First-principles data

the gas-phase dissociation TaH2Cl2⁻ → TaH2Cl⁻ + Cl by ωB97M-V//ωB97X-D3(BJ) (remark: not checked against measurements; a ground state's spin is unsure) → dissociation energy D_0 5.44 eV
gas-phase dissociation SnCl3(OPh)⁺ → SnCl2(OPh) + Cl⁺ by ωB97M-V//ωB97X-D3(BJ) (remark: not checked against measurements) → dissociation energy D_0 8.16 eV
gas-phase dissociation Et2S2⁻ → CH3CH2SS + C2H5⁻, parent molecule: diethyl disulfide by ωB97M-V//ωB97X-D3(BJ) (remark: not checked against measurements) → dissociation energy D_0 2.89 eV
gas-phase dissociation Cu(OMe)2⁻ → Cu(OMe)⁻ + OCH3 by ωB97M-V//ωB97X-D3(BJ) (remark: not checked against measurements; the double hybrid and the other functionals disagree) → dissociation energy D_0 4.01 eV
gas-phase dissociation AlMe2(OEt)⁻ → AlMe(OEt)⁻ + CH3 by ωB97M-V//ωB97X-D3(BJ) (remark: not checked against measurements; the ion is at best metastable) → dissociation energy D_0 2.26 eV
reaction SnH$_{2}$(NH$_{3}$)⁺(g) → SnH(NH$_{3}$)⁺(g) + H(g) by ωB97M-V//ωB97X-D3(BJ) (remark: not checked against measurements) → dissociation energy D_0 1.56 eV
the gas-phase dissociation BEt2Cl⁻ → BEt2 + Cl⁻ by ωB97M-V//ωB97X-D3(BJ) (remark: not checked against measurements; the ion is at best metastable) → dissociation energy D_0 1.43 eV
gas-phase dissociation NiCpF⁺ → NiF + Cp⁺ by ωB97M-V//ωB97X-D3(BJ) (remark: not checked against measurements; spin-contaminated) → dissociation energy D_0 3.13 eV
gas-phase dissociation GeCl(NMe2)⁺ → GeCl⁺ + NMe2 by ωB97M-V//ωB97X-D3(BJ) (remark: not checked against measurements) → dissociation energy D_0 2.26 eV
gas-phase dissociation InMe(OH)⁻ → InMe⁻ + OH by ωB97M-V//ωB97X-D3(BJ) (remark: not checked against measurements) → dissociation energy D_0 3.98 eV
gas-phase dissociation SiMe2(OMe)⁺ → SiMe(OMe) + CH3⁺ by ωB97M-V//ωB97X-D3(BJ) (remark: not checked against measurements) → dissociation energy D_0 5.97 eV
the gas-phase dissociation HfF4(NH3)⁻ (in loosely held pieces) → HfF4⁻ + NH3 by ωB97M-V//ωB97X-D3(BJ) (remark: not checked against measurements; the ion is at best metastable; a dipole-bound anion wouldn't show in this basis) → dissociation energy D_0 0.25 eV
gas-phase release of a singly charged chlorine cation from GeCl(NH$_{2}$)⁺ to form Ge(NH$_{2}$) by ωB97M-V//ωB97X-D3(BJ) (remark: not checked against measurements) → dissociation energy D_0 7.66 eV
H⁻ + Ta(O)H dissociation channel of isolated Ta(O)H$_{2}$⁻ by ωB97M-V//ωB97X-D3(BJ) (remark: not checked against measurements; a ground state's spin is unsure; spin-contaminated) → dissociation energy D_0 3.86 eV
reaction BCl$_{3}$(NH$_{3}$)⁺(g) → BCl$_{3}$⁺(g) + NH$_{3}$(g) by ωB97M-V//ωB97X-D3(BJ) (remark: not checked against measurements) → dissociation energy D_0 2.38 eV
unimolecular dissociation pathway Y(SiH$_{3}$)$_{3}$⁻ → SiH$_{3}$⁻ + Y(SiH$_{3}$)$_{2}$ in vacuum by ωB97M-V//ωB97X-D3(BJ) (remark: not checked against measurements) → dissociation energy D_0 2.77 eV